Calculated properties

At the r2SCAN+rVV10 level, HgTl2K2Br6 [C2/m, #12] shows an energy above hull of 59 meV/atom, a cohesive energy of 2.65 eV/atom, a density of 4.99 g/cm³ and a formation energy with spin-orbit coupling of -1.140 eV/atom.
According to r2SCAN meta-GGA, ZnNiCa [Pnma, #62] has a states at the Fermi level per eV per atom of its element (Ca 3d) of 0.32, a states at the Fermi level per eV per atom of its element (Ni 3d) of 0.40 and a states at the Fermi level per eV per atom of its element (Zn 3d) of 0.007.
According to r2SCAN meta-GGA, Y5SiSe4 [I4/m, #87] has a permittivity at 633 nm (ε1) of 3.4 and a permittivity at 633 nm (ε2) of 3.3.
At the r2SCAN meta-GGA level, Rh2AsO6 [P42/mnm, #136] shows a mean spins with what they induce (Rh) of 0.47 μB.